formula  space group  method  result
manganese indium oxide (MnInO₃)  P6₃/mmc  r2SCAN+U  volume 11.6 Å³/atom
rubidium zinc oxide (Rb₂Zn₂O₃)  C2/m  r2SCAN  computed least direct gap 2.01 eV